Simulation summary

- V2Nb3Ta2C7 (R3m), -3% [0001] uniaxial strain: r2SCAN meta-GGA density of states within about 0.4 eV of the Fermi level 0.396 states/eV per atom, energy relative to the unstrained cell 12.97 meV/atom, uniaxial stress, positive in tension -13.32 GPa